Calculated properties

Formula  Symmetry  Case  Method  Remark  Result
fluorite-type NbH2  Fm-3m  +2.4% uniaxial strain along [001]  DFT (r2SCAN)  -  softest optical mode frequency at q = 0 (negative if unstable) 1036 cm-1; basal-plane ρe-ph at 300 K 14.98 μΩ cm; e-ph resistivity at 300 K (I ∥ c) 12.67 μΩ cm; e-ph coupling constant 0.475; electron mean free path at 300 K 6.265 nm
AuAg2Sb  P3m1  -  SevenNet-0 (machine-learned potential)  doubtful: it relaxed to a cell whose proportions differ from the given one's by over 8%  softest optical mode frequency at q = 0 (negative if unstable) 33.10 cm-1